Calculated properties

[PBE0] zinc-blende AlAs (F-43m), neutral Al vacancy, 54-atom cell (remark: doubtful): theoretical widest gap near the Fermi level = 1.528 eV, net spin moment of the cell = 3 μB; vs lab value: undoped AlAs (F-43m): band gap = 2.13 eV (indirect)
[GGA-PBE] HfSn2GeO8 (Cmm2): theoretical widest gap near the Fermi level = 1.552 eV, theoretical gap between filled and empty levels = 1.552 eV
[r²SCAN] Sc₂O₂Se (I4/mmm, no. 139): theoretical widest gap near the Fermi level = 1.546 eV, theoretical gap between filled and empty levels = 1.546 eV
[WC] Zn₄S₃Se (Pmm2, no. 25), bismuth dopant on a selenium site (BiSe), 1 in 4 (remark: doubtful: the moment doesn't fit the electron count, so bands are partly filled on this k-mesh): theoretical widest gap near the Fermi level = 0.742 eV, theoretical gap between filled and empty levels = 0.000 eV
[GGA-PBEsol] Ga₂TeSe, neutral missing gallium atom (VGa) (next to 1 Ga and 3 Te) in a sheet, 36-atom cell: theoretical widest gap near the Fermi level = 0.225 eV, theoretical gap between filled and empty levels = 0.000 eV
[r²SCAN] SnSi₄ (Cm, no. 8): theoretical widest gap near the Fermi level = 0.267 eV, theoretical gap between filled and empty levels = 0.267 eV
[TPSS] Be2Zn3S4Se (R3m), neutral Se-on-S antisite (site 2 of 4), 40-atom cell: theoretical widest gap near the Fermi level = 2.329 eV, theoretical gap between filled and empty levels = 2.329 eV
[HSE06@PBE] Mo2STe3 (P3m1): theoretical widest gap near the Fermi level = 0.730 eV, theoretical gap between filled and empty levels = 0.730 eV